With B2GP-PLYP-D3(BJ)//ωB97X-D3(BJ), we obtain for electron-impact dissociative attachment of ClCO gas forming CCl and O⁻ (remark: not checked against measurements) a thermochemical threshold energy at 0 K of 5.85 eV. With r2SCAN-D4//ωB97X-D3(BJ), we obtain for gaseous Mo(EtCp)(CO)⁻ (triplet, anion of: carbonyl(ethylcyclopentadienyl)molybdenum) (remark: the singlet is spin-contaminated, so the true gap may differ much; a ground state's spin is unsure) an electronic energy of the singlet relative to the triplet of 0.03 eV. With r2SCAN with spin–orbit coupling + Boltzmann transport with a constant mean free path, we obtain for orthorhombic PtSnSr (Pnma, no. 62) (relaxed using the r2SCAN functional, b the shortest axis and c the longest) (remark: not checked against measurements) a transverse orbital magnetoresistance Δρ/ρ (averaged over three axes, with field times mean free path at 100 T nm) of 2.1 %, a transverse orbital magnetoresistance Δρ/ρ (averaged over three axes, with field times mean free path at 1000 T nm) of 50 %, a longitudinal orbital magnetoresistance Δρ/ρ (averaged over three axes, with field times mean free path at 100 T nm) of 0.75 % and a longitudinal orbital magnetoresistance Δρ/ρ (averaged over three axes, with field times mean free path at 1000 T nm) of 17 %. With CCSD(T)//ωB97X-D3(BJ), we obtain for electron-impact dissociative attachment of SF4Cl gas forming SF3Cl and F⁻ (remark: not checked against measurements) a thermochemical threshold energy at 0 K of -1.53 eV. Calculations on the recoil ejection of N from the surface of clean TiN(100) surface (momentum imparted along the outward normal to the topmost atom, N, held to the surface by 5 N-Ti bonds, 0.71 nm² surface cell at 0 K) with PBEsol on r2SCAN geometries (remark: not checked against measurements) yield a frozen-atom removal energy (to take neutral N far away with every atom frozen) of 8.94 eV. With transition-state theory on HSE06-D3(BJ)//r2SCAN+rVV10, we obtain for the reaction SiH3CH3(g) → SiH3* + CH3* (dissociative adsorption; SiH3 goes to the Ge atom and CH3 to the Si atom) at neighbouring atoms of two dimers in one row (bare Si and bare Ge) on hydrogen-passivated (2×1) reconstruction of the silicon (001) surface, outside the reaction site (lateral cell area of 2.36 nm²) (remark: r2SCAN+rVV10 missed its lab check on barriers) a log10 of the rate constant of crossing the barrier in s⁻¹ (from the adsorbed state, 800 °C) of 7.2 and a log10 of the rate constant of crossing the barrier in s⁻¹ (from the adsorbed state, 1000 °C) of 8.0. Calculations on an O atom (bonded to 2 In and 2 Zn; 2.81 Å from the defect) at an O vacancy holding one H (charge -1; as H on metal; the missing O was bonded to 2 In and 1 Zn; nearest metals In at 1.8 Å, In at 1.8 Å, Zn at 2.0 Å, Ga at 3.0 Å and Ga at 3.4 Å) in amorphous InGaZnO4 (cooled at 3 K/ps) with LAK on r2SCAN geometries (remark: such values missed their lab check; a learned potential made the glass; metals trap two of the electrons, and in HSE06 such forms are almost never as stable as charge +1) yield a quadrupole coupling C_Q of ¹⁷O of 1.79 MHz. Calculations on a pseudomorphic Pd overlayer on V(110) with r2SCAN+rVV10 (remark: this method missed its lab check on wetting; the slab's magnetism may be an artefact; this method wrongly makes the bulk metal magnetic) yield an energy per atom to add monolayer 2 from the unstrained bulk metal of 0.18 eV and an energy per atom to add monolayer 3 from the unstrained bulk metal of 0.16 eV. Calculations on the reaction Hf(NMe2)4 → Hf(NMe2)3* + NMe2* (Hf(NMe2)4 = tetrakis(dimethylamido)hafnium) at a full inhibitor layer of diethyl sulfide (bound by Et2S → C2H5S* + C2H5*; 2.5 per nm²), less one molecule per cell, on bare Ru(0001) (1.57 nm² cell) with r2SCAN+rVV10 (remark: not checked against measurements; the inhibitors move aside, over an unknown barrier; the top may be a constrained point on the way into the layer) yield a transition-state energy (relative to the separated reactants) of -0.83 eV, an activation barrier (from the adsorbed state) of 0.44 eV and a shift of the transition-state energy by the inhibitor (inhibited less uninhibited surface, each at its best site) of 2.36 eV. With r2SCAN on HSE06 geometries, we obtain for interstitial C in beta-Si3N4 (P63/m) (charge +1, spin 1/2, about C1 symmetry, nucleus: N with 1 C at 1.36 Å and 2 Si at 1.72 Å, 1.36 Å from the atom with the most spin) a quadrupole coupling eQVzz/h of ¹⁴N of -3.50 MHz and a net spin on the atom (in its Voronoi cell) of 0.051 electrons. With r2SCAN+rVV10 with spin–orbit coupling, we obtain for Re on Mo's site in free-standing monolayer 2H-MoTe2 (remark: such values missed their lab check) a transition level above valence band (+1/0) of 0.55 eV, a transition level below conduction band (+1/0) of 0.49 eV, a transition level relative to the vacuum level (+1/0) of -4.39 eV, a transition level above valence band (0/-1) of 1.15 eV, a transition level below conduction band (0/-1) of -0.11 eV and a transition level relative to the vacuum level (0/-1) of -3.80 eV. With r2SCAN, we obtain for amorphous indium gallium zinc oxide (In:Ga:Zn = 2:3:1 in atomic ratio) with interstitial oxygen (at a site where it rests at charge 0 as a peroxide ion, with O bonded to Ga at 2.11 Å, In at 2.20 Å, In at 2.54 Å, and O bonded to Ga at 2.16 Å, In at 2.17 Å, In at 2.48 Å, Fermi level at the conduction band minimum, against ½O2) (remark: a learned potential made the glass; not checked against measurements, and a related check on crystals missed; a single hole may be bound too weakly; one site in one model; includes a lasting rearrangement of the glass; a lower form of another sort isn't counted) a formation energy (charge -1) of 0.02 eV.